Computed values

Within hybrid DFT (HSE06), In6IrSSe2 in P1, #1 (remark: doubtful: it includes the strain energy of another functional's geometry) is found to have an E_form of -0.37 eV atom⁻¹.
Within vdW-DF3-opt1, the IrRu3(0001) surface in P6_3/mmc, #194 (film 8.6 angstroms in thickness) is found to have a WF of 5.44 eV.